DFT results

We ran PBEsol+D3(BJ) on the (100) surface of Cs2TeCl4Br2 in I4/mmm (3.8 Å film) and found that its calculated band gap is 2.86 eV.

When MnCuFeGe3 in Imma is calculated with PBEsol+DMFT, the calculated band gap is 0.00 eV.

When a (110)-oriented film of intermetallic La5ScZn4 (about 8 Å thick, with cadmium in place of the outermost zinc) is calculated with HSE, the calculated band gap is 0.00 eV.

We ran HSE on the (010) surface of HgZnSe2 in Cm (4.1 Å film) and found that its calculated band gap is 2.46 eV.

When the (100) facet of paramontroseite vanadium dioxide in Pnma (d_slab = 4.6 Å) is calculated with WC, the calculated band gap is 0.00 eV. In the lab, bulk VO2 (monoclinic) shows a band gap of 0.6 eV (semiconducting phase, approximate value).

We ran HISS on intermetallic ScCuIn in P6_3/mmc and found that its calculated band gap is 0.00 eV.

We ran GGA-PBEsol on a (100)-oriented film of CaAgCuSi2 (calcium silver copper silicide) (about 8 Å thick, with zinc in place of the outermost silver) and found that its calculated band gap is 0.00 eV.

When INU in P4/nmm is calculated with HISS (remark: doubtful), the calculated band gap is 2.33 eV.

When the (11-20) facet of CaO6PdSe in P312 (d_slab = 7.5 Å) is calculated with MS-PBEl, the calculated band gap is 0.72 eV.

When the (111) surface of RuRh3 in Pm-3m (8.7 Å film) is calculated with optB88-vdW, the calculated band gap is 0.00 eV.

When the (100) surface of W2RuPt in I4/mmm (3.9 Å film) is calculated with r²SCAN, the calculated band gap is 0.00 eV.

We ran GW (G0W0 from r2SCAN) on STeW in R3m and found that its calculated band gap is 0.80 eV.

When CdI2O2Pb2 in C2/m is calculated with HISS, the calculated band gap is 3.37 eV.

When La2Sc in R32 is calculated with r²SCAN, the calculated band gap is 0.00 eV.

We ran HSE on the (10-11) facet of Fe3AlGe (iron aluminum germanide) in R-3m (d_slab = 16.8 Å) and found that its calculated band gap is 0.00 eV.

When CGe8Sn in Cm is calculated with r2SCAN+SOC, the calculated band gap is 0.00 eV.